DFT results

The (010) surface of Al1 In2 N5 Sc2 (space group Imm2) (6.9 Å thick layer) was studied in AM05, where its conduction band minimum below the vacuum level equals 3.13 eV.

The (100) surface of Cd3 S1 Se1 Te1 (space group Imm2) (4.4 Å thick layer) was studied in PBE, where its conduction band minimum below the vacuum level equals 3.77 eV.